First-principles data

HNMe2 adsorbed on α-cristobalite SiO2(101) with 4.9 single silanols per nm², coverage 0.61 per nm², intact; CCSD(T)-corrected RPA+rSE//r2SCAN+rVV10 (remark: this method missed its lab check); adsorption energy (negative if bound) -0.81 eV